Simulation summary

PaRu3 (space group Pm-3m, cubic)
functional: r²SCAN
real part of the dielectric constant at a wavelength of 633 nm: -14
imaginary permittivity ε″ at 633 nm: 25

ScZrAg (space group Cmcm, orthorhombic)
functional: r²SCAN
real part of the dielectric constant at a wavelength of 633 nm: -2.7
imaginary permittivity ε″ at 633 nm: 20

LaIn4SnS8 (space group R3m, rhombohedral)
functional: r2SCAN+rVV10
real part of the dielectric constant at a wavelength of 633 nm: 8.3
imaginary permittivity ε″ at 633 nm: 3.3

La2Pt4In5 (space group Fmmm, orthorhombic)
functional: r²SCAN
real part of the dielectric constant at a wavelength of 633 nm: -2.0
imaginary permittivity ε″ at 633 nm: 18

LaYPdZn (space group Amm2)
functional: r²SCAN
real part of the dielectric constant at a wavelength of 633 nm: -7.0
imaginary permittivity ε″ at 633 nm: 11

Y6SnSe2S3 (space group C2/m)
functional: r²SCAN
real part of the dielectric constant at a wavelength of 633 nm: -0.60
imaginary permittivity ε″ at 633 nm: 7.4

ScPdGa5 (space group P4/mmm)
functional: r²SCAN
real part of the dielectric constant at a wavelength of 633 nm: -1.8
imaginary permittivity ε″ at 633 nm: 30

Hf3Pt12In (space group P4/mmm)
functional: r²SCAN
real part of the dielectric constant at a wavelength of 633 nm: 14
imaginary permittivity ε″ at 633 nm: 43

Sc2Mg2Ag2AuIn (space group P-4m2)
functional: r²SCAN
real part of the dielectric constant at a wavelength of 633 nm: -4.7
imaginary permittivity ε″ at 633 nm: 10

Co3Al2Si (space group P4/mmm, tetragonal)
functional: r²SCAN
real part of the dielectric constant at a wavelength of 633 nm: 4.5
imaginary permittivity ε″ at 633 nm: 11

InGa4Bi (space group P6/mmm, hexagonal)
functional: r²SCAN
real part of the dielectric constant at a wavelength of 633 nm: -23
imaginary permittivity ε″ at 633 nm: 34

LaCuZn (space group P-62m, hexagonal)
functional: r²SCAN
real part of the dielectric constant at a wavelength of 633 nm: -7.1
imaginary permittivity ε″ at 633 nm: 20